Computed values

r²SCAN predicts that TaCeO₄ (P2₁/c) (remark: the magnetic order is undecided) has a net magnetic moment of 0.17 μB per atom.
HSE06 gives TaBiCa₂O₆ (P2₁) a calculated least direct gap of 4.71 eV.
HSE06 predicts that AlBe₂PN₄ (Pmn2₁) has a calculated least direct gap of 6.71 eV, a density of 3.29 g/cm³ and an energy above competing phases of -18 meV/atom.
the Bethe-Salpeter equation (on r2SCAN's bands) predicts that CuK₃O₂F₂ (Immm) has a binding energy of the lowest singlet exciton by the Bethe-Salpeter equation of 2.399 eV, a height of the lowest singlet exciton above the lowest triplet of 627.9 meV, a best-polarised oscillator strength of the first bright exciton of 1.5 per nm³, a total oscillator strength of the first bright exciton of 0.51 per nm³, a separation of the lowest singlet from the first that isn't dark of 1489 meV and a height of the first bright exciton above the lowest singlet of 1489 meV.
r2SCAN+rVV10 gives GaHg₃CuTe₅ (C222₁) a net magnetic moment of 0.00 μB per atom.
rev-vdW-DF2 gives Au₂Li (R3̄m) a density of 13.68 g/cm³, an energy above competing phases of 98 meV/atom and a states at Fermi level of 0.28 per eV per atom.
r²SCAN gives OsMgB₂ (Pnma) a shear modulus of 103 GPa and a Young's modulus of 266 GPa.
r2SCAN+rVV10 gives Ta₄SrLi₃O₁₂ (Im3̄) a density of 7.67 g/cm³, an energy above competing phases of 31 meV/atom, a cohesive energy of 6.75 eV/atom and a states at Fermi level of 0.15 per eV per atom.
phonons alone in r2SCAN, at 300 K predicts that Mg₉ScN₂ (R3m) has a mean free path of electrons at 300 K in r2SCAN of 17.4 nm.
r²SCAN predicts that Mo₄Ta₂C₃N₃ (P6̄2m) has a formation energy of -0.61 eV per atom.
HSE06 predicts that Zn₂AgTlAs₂Se₆ (I222) has a calculated least direct gap of 2.09 eV.
HSE06 predicts that CdGe₄Si₃O₁₂ (P6₃) has a calculated least direct gap of 4.73 eV and a density of 2.80 g/cm³.
r²SCAN predicts that BiPtSr (F4̄3m) has a density of 9.59 g/cm³, an energy above competing phases of 147 meV/atom, a cohesive energy of 3.98 eV/atom and a states at Fermi level of 0.84 per eV per atom.
r2SCAN+U gives V₃Na₂O₇ (P3̄) a formation energy of -2.43 eV per atom.
As measured, InSe (phase not stated) has a formation enthalpy of -28 kcal/mol, or -0.607 eV/atom (298 K). HSE06+D3 gives InSe (P-6m2) a formation energy of -0.56 eV per atom.
r²SCAN gives Mg₃B₄O (R3̄m) a shear modulus of 122 GPa and a Young's modulus of 290 GPa.
r²SCAN predicts that CoMgCaH₆ (P4/nmm) has a chroma C* of 17, a lightness L* of 44, a redness a* of 4, a yellowness b* of 16, a least plasma energy over polarisations of 1.08 eV and a ratio of the second-greatest to the greatest of the three principal plasma energies of 1.
Boltzmann equation in r2SCAN+rVV10 predicts that GaAl2Sb3 (Cc) has a ratio of the best direction's lattice thermal conductivity to the worst's at 300 K by the Boltzmann equation in r2SCAN of 1.09, a lattice thermal conductivity in its worst direction at 300 K by the Boltzmann equation in r2SCAN of 39.44 W/(m K), a mean width of the phonons, as a share of their frequency, at 300 K by the Boltzmann equation in r2SCAN of 0.37 % and a mean lattice thermal conductivity at 300 K by the Boltzmann equation in r2SCAN of 40.80 W/(m K).
r2SCAN+U predicts that GaMoO3 (R3m) has a net magnetic moment of 0.00 μB per atom.
r²SCAN predicts that ReTaY₂B₈ (Pmc2₁) (temperature: 300) has a lattice thermal conductivity along c at 300 K by the Boltzmann equation in r2SCAN of 32.54 W/(m K).
r²SCAN gives a (101̄0) slab of InRhZr (P6̄2m) a surface energy of 1.63 J/m².
r2SCAN+rVV10 predicts that ZnSiAs₂ (P4̄m2) has a volume of 21.2 Å³ per atom.
r2SCAN+rVV10 gives K₂Te₃ (Pnma) a net magnetic moment of 0.00 μB per atom.
r²SCAN gives a (1 0 1) slab of Ta₅Ti₄O (Immm) a surface energy of 2.09 J/m².